Simulation summary

rhombohedral Ba<sub>4</sub>IrO<sub>6</sub>(11-20) (#167) by r²SCAN -> surface energy γ 0.70 J/m^2
PtGe3 (Cmce), (100) surface by r²SCAN -> WF 4.43 eV
tetragonal TaNb<sub>2</sub>O<sub>6</sub> (#136) by HSE06 (remark: without spin-orbit coupling) -> smallest HSE06 direct gap between the first and second conduction bands near the band edge (up to 5 eV) 0.00 eV
tetragonal Sc<sub>16</sub>Al<sub>47</sub>Si (#139) by r²SCAN -> shear modulus 78 GPa, modulus of elasticity 183 GPa
rhombohedral ZnAl (#166) by r2SCAN+D4 -> net magnetic moment μ 0.00 μ_B/atom
B2 LaTl(211) by r2SCAN+rVV10 -> surface energy γ 0.97 J/m^2
tetragonal Zr<sub>2</sub>N (#136) by PBEsol -> net magnetic moment μ 0.00 μ_B/atom
Zr2TiAl (Fm-3m), (111) surface by r²SCAN -> surface energy γ 1.93 J/m^2